| Formula | Symmetry | System | Method | Remark | A_iso(¹⁷⁷Hf) [MHz] | Axial part (A∥ − A_iso)/2 of the ¹⁷⁷Hf hyperfine tensor [MHz] |
|---|---|---|---|---|---|---|
| monoclinic HfO2 | P21/c | Lu substituting for Hf neighboring Ta substituting for Hf, charge -1, spin 1/2, about C1 symmetry, nucleus: Hf with 7 O at 2.04 to 2.24 Å, 3.41 Å from the atom with the most spin | DD-PBE0 on HSE06 geometries | hardly checked against measurements for such a metal; the isotropic part lacks core polarization | 21.3 | -0.39 |